According to r2SCAN ΔSCF, F on C's site next to Sc on Si's site in 4H-SiC (space group P63mc) (4H polytype, charge +2, on the C site with 4 Si at 1.88 to 1.90 Å and the Si site with 4 C at 1.88 to 1.89 Å, atom: Sc with 3 C at 2.08 to 2.14 Å and 1 F at 2.09 Å, part of the defect) (remark: such values missed their lab check, which had only other elements) has a core-level Sc 2p binding-energy shift (relative to Sc on Si's site at charge -1) of 2.03 eV, an initial-state part of the Sc 2p shift (relative to Sc on Si's site at charge -1) of 2.11 eV and a final-state (screening) part of the Sc 2p shift (relative to Sc on Si's site at charge -1) of -0.08 eV.